DFT results

Calculations on orthorhombic CaCuSn (Imm2) (r2SCAN structure, axes a < c < b) with PBEsol + Boltzmann transport with a constant mean free path (remark: not checked against measurements) yield a transverse orbital magnetoresistance Δρ/ρ (averaged over three axes, with field times mean free path at 100 T nm) of 2.8 %, a transverse orbital magnetoresistance Δρ/ρ (averaged over three axes, with field times mean free path at 1000 T nm) of 88 %, a longitudinal orbital magnetoresistance Δρ/ρ (averaged over three axes, with field times mean free path at 100 T nm) of 1.2 % and a longitudinal orbital magnetoresistance Δρ/ρ (averaged over three axes, with field times mean free path at 1000 T nm) of 25 %.
Calculations on the reaction Ge-O + HBr → Ge-Br + H-O of one molecule with one Ge-O bond in amorphous GeO2 (at one 1.75 Å bond picked as typical, with the attacked Ge bonded to 4 O, and the leaving O to 2 Ge at an angle of 135° to the bond) with PBE0-D3(BJ) on r²SCAN+rVV10 geometries (remark: the same calculation in r2SCAN+rVV10 missed its lab check on reaction energies; a learned potential made the glass; the attacked bond doesn't fully break) yield a reaction energy (from the free gas and the empty glass, negative if favourable) of 0.35 eV.
Calculations on the etch step (*GeH)(*Si)2Si(OH) + HF(g) + HF(g) → (*GeH)(*Si)2SiF + HF(g) + H2O(g) (HF replacing OH, with a second HF as the proton's relay) on OH/H-terminated Si$_{0.5}$Ge$_{0.5}$(100) (OH on Si and H on Ge in each dimer, alternating sides of the row) (at the Si that starts bonded to O at 1.66, Si at 2.35, Si at 2.36 and Ge at 2.47 Å, whose 1.66 Å bond breaks, 1.22 nm² cell) with r²SCAN+rVV10 (remark: one random arrangement of the alloy) yield a zero-point correction to the activation barrier (from the adsorbed state) of -0.02 eV, a zero-point correction to the transition-state energy (relative to the separated reactants) of 0.14 eV, a zero-point correction to the co-adsorption energy of both molecules before reaction of 0.16 eV and a zero-point correction to the reaction energy (from the separated reactants to the separated products) of 0.03 eV.
With TASK on r²SCAN+rVV10 geometries, we obtain for an MFM capacitor at V = 0 (film: Pca21 Hf$_{0.5}$Zr$_{0.5}$O$_2$ (001), both electrodes: TiN (111) with Ti termination) (8 cation planes thick, ordered alloy, rock-salt TiN strained to fit the film, single domain, polarization counted from cubic fluorite, with Si in place of all the outermost cations at its top interface) (remark: not checked against measurements; an interface reacted; such voltages were far off in lab checks, mostly with the wrong sign) a built-in voltage (top electron barrier minus bottom, at zero displacement field) of 0.48 V.
With rev-vdW-DF2, we obtain for Mo(CO) adsorbed on Mo/Si-terminated tetragonal MoSi2(110) (remark: some starts fell apart, so it may be short-lived) a shortest bond from adsorbate Mo to surface Si of 2.31 Å, a shortest bond from adsorbate Mo to surface Mo of 2.45 Å, a shortest bond from adsorbate C to surface Mo of 1.99 Å, a Mo-C bond length within the adsorbate of 2.68 Å, a Mo-O bond length within the adsorbate of 2.31 Å and a C-O bond length within the adsorbate of 1.22 Å.
With r²SCAN+rVV10, we obtain for 2H-MoSe2 (P63/mmc) with Hf on 4.17% of the Mo sites (6.7×10²⁰ cm⁻³) (bulk layered crystal, periodic array of neutral dopants, at the undoped r2SCAN+rVV10 lattice, site symmetry -6m2) (remark: not checked against measurements) a mean nearest-neighbor distance of Hf of 2.612 Å, a displacement of Hf from the lattice site of 0.00 Å and a mean nearest-neighbor distance of the replaced atom in the undoped host of 2.530 Å.
With r²SCAN+rVV10, we obtain for a short-circuited Mo(110)/HfO$_2$(001)/Mo(110) capacitor with a polar Pca2_1 film (8 cation planes thick, bcc Mo strained to fit the film, abrupt single-domain model, polarization counted from cubic fluorite, with 1/2 O added for each outermost cation at its top interface, polarized toward the top interface, at the interface that the polarization points toward) (remark: not checked against measurements) a distance from the film's outermost cations to the electrode's first plane of 2.77 Å, a buckling of the electrode's first plane of 0.28 Å, a Bader charge of the nearer half of the electrode of 3.41 e/nm², a mean Bader charge of the film's outermost O of -1.26 e and a greatest height of the film's O beyond its outermost cations of 1.10 Å.
Calculations on HF-mediated Ge–Si bond scission in the SiGe model cluster Ge(SiH$_3$)(OH)$_2$-SiH$_3$ in water (no further explicit waters, etchant at 1 mol/L, direct path with no adduct) with ωB97M-V/C-PCM//B3LYP-D4 (remark: this method missed its lab check) yield a Gibbs energy of the reactant complex relative to the separated reactants (25 °C) of -2.4 kJ/mol, a Gibbs energy of the transition state relative to the separated reactants (Ge-F forms, Ge-Si breaks and H transfer, 25 °C) of 176.6 kJ/mol and a Gibbs energy of the product complex relative to the separated reactants (25 °C) of -46.2 kJ/mol.